Simulation summary

PBEsol on HSE06 geometries run on wurtzite AlN (P6_3mc, no. 186), calcium–germanium complex (CaAl–GeAl), charge -1, spin 1/2, about C1 symmetry, nucleus: N with 3 Al at 1.87 to 1.89 Å and 1 Ge at 2.01 Å, 2.01 Å from the atom with the most spin (remark: this charge is never the stable one) finished: ¹⁴N isotropic hyperfine coupling constant = 64.7 MHz, axial part b of the ¹⁴N hyperfine interaction (A∥ = a_iso + 2b) = 4.48 MHz, ¹⁴N quadrupole coupling constant e²qQ/h = 1.54 MHz, ∫(ρ↑ − ρ↓) dV over the atom's Voronoi cell = 0.113 electrons